Calculated properties

Calculations on the gas-phase silylation reaction BBr3 + SiHCl3 → BBr2SiCl3 + HBr with ωB97X-D3(BJ) yield a newly formed B–Si bond distance in product 1 of 2.00 Å, a Mayer bond order of the first product's new boron–silicon bond of 0.91, a Hirshfeld partial charge on the B atom of the first product of 0.01 e, an interatomic distance R(H-Br) of the newly created bond in the second product of 1.42 Å and a MBO(H–Br) for the new bond in the second product of 0.99.